DFT results

| compound | space group | system | theory | result | measured |
|---|---|---|---|---|---|
| ZnWB$_{4}$C$_{16}$N$_{16}$ | P$\bar{3}$m1, No. 164 | - | r2SCAN+rVV10 | bulk modulus 22 GPa | - |
| Ba$_{2}$CoZr$_{3}$F$_{20}$ | P1, No. 1 | - | r2SCAN meta-GGA | calculated band gap 1.3 eV | - |
| MnTaOF$_{5}$·4H$_{2}$O | P2$_{1}$, No. 4 | - | r2SCAN+U+rVV10 | density 3.50 g/cm³; energy above competing phases 3 meV/atom | - |
| β-InGaO$_{3}$ | - | - | HSE06 hybrid DFT | calculated band gap 3.5 eV | band gap 3.3 eV (β-Ga2O3 type, approximate) |
| In$_{4}$Sn$_{3}$O$_{12}$(112) surface | P$\bar{1}$, No. 2 | - | band alignment in G0W0 (on r2SCAN's bands) | ionisation energy by G0W0 at the most stable face 8.60 eV; electron affinity by G0W0 at the most stable face 5.46 eV | - |
| La$_{7}$Co$_{2}$In$_{3}$ | Cmmm, No. 65 | - | r2SCAN meta-GGA | shear modulus 21 GPa; Young's modulus 55 GPa | - |
| CaSn2O3 | Pnma | - | r2SCAN+rVV10 | magnetic moment 0.0 μB per atom | - |
| SrMoO$_{3}$ | Pnma, No. 62 | - | r2SCAN meta-GGA | formation energy -2.6 eV per atom | SrMoO3 (Pm-3m): formation enthalpy -1280 kJ/mol |
| LaCu5Sn | P63/mmc | - | r2SCAN meta-GGA | density 8.49 g/cm³; energy above competing phases 35 meV/atom; cohesive energy 4.06 eV/atom; states at Fermi level 0.38 per eV per atom | - |
| Ag$_{3}$Ge$_{5}$P$_{6}$(110) surface | I$\bar{4}$3m, No. 217 | - | r2SCAN meta-GGA | surface energy 1.0 J/m² | - |
| SnGeF$_{6}$ | Fm$\bar{3}$m, No. 225 | - | r2SCAN0 | formation energy -2.6 eV per atom | - |
| TaReSi | Pnma | - | r2SCAN+rVV10 | magnetic moment 0.0 μB per atom | - |
| La$_{4}$NiSi$_{5}$O$_{18}$ | Pm, No. 6 | - | r2SCAN meta-GGA | bulk modulus 57 GPa | - |
| Ag$_{8}$CuCd$_{3}$Sn$_{4}$Se$_{12}$S$_{4}$ | Cm, No. 8 | - | r2SCAN+rVV10 | volume 26 Å³ per atom | - |
| CsCl-type YRh | - | Ga in dilute solid solution | r2SCAN meta-GGA | heat of solution of Ga on Y's site -0.39 eV; heat of solution of Ga on Y's site at saturation 0.97 eV; change of volume by one atom of Ga on Y's site -13.9 Å³; binding energy of Ga on Y's site with a vacancy 0.17 eV | - |
| BaCa23Ti4O32 | Cmmm | - | r2SCANh | formation energy -3.3 eV per atom | - |